Simulation summary

1. Langmuir–Hinshelwood step BH3* + Cl* → BH2* + HCl* on the (111) surface of Ir precovered with 7.8 Cl per nm², 1.03 nm² cell: harmonic transition-state theory on r2SCAN+rVV10//rev-vdW-DF2 (remark: the same calculation in rev-vdW-DF2 missed its lab check on clean surfaces' barriers; the layer rearranges into a higher form than its reference, and a lower one may exist; an adsorbed state may be short-lived; the search may have missed a lower arrangement of the layer; further bonds break past the saddle) log10 of the backward rate constant in s⁻¹ (300 °C, per site at unit coverages) 4.8
2. reaction Ru(EtCp)* + O* → Ru(cyclo[C(CHCH3)CHCHCHCH])* + OH* on Ru(10-11): harmonic transition-state theory on rev-vdW-DF2 (remark: this method missed its lab check on barriers; an adsorbate's ring lies on the surface, and has nearly left its metal; the barrier may be too low, as DFT didn't follow the whole path) log10 of the backward rate constant in s⁻¹ (300 °C, per site at unit coverages) 2.2
3. Si3H8(ads) → SiH3SiH2SiH2(ads) + H(ads) over Cp-precovered (1.9 per nm²) Ni/Si-terminated NiSi(111), 1.54 nm² cell: harmonic transition-state theory on RPBE//rev-vdW-DF2 (remark: getting through the layer probably has a higher barrier) log10 of the backward rate constant in s⁻¹ (300 °C, per site at unit coverages) -0.1, log10 of the reaction probability per collision from the gas (300 °C, if the layer doesn't block it) -10.2